Computed values

Compound	Space group	System	Theory	¹⁷O principal hyperfine coupling constant (smallest in magnitude) [MHz]	¹⁷O A-tensor eigenvalue of intermediate magnitude [MHz]	Principal component of A(¹⁷O) with the largest absolute value [MHz]	Core-polarization contribution to the ¹⁷O isotropic hyperfine coupling constant [MHz]
monoclinic HfO2	P21/c	Sc–W defect pair (Sc_Hf–W_Hf), charge +2, spin 1/2, about C1 symmetry, nucleus: O with 1 W at 1.98 Å, 1 Hf at 2.10 Å and 1 Sc at 2.10 Å, 2.75 Å from the atom with the most spin	HSE06	-1.69	-1.76	-14.9	3.53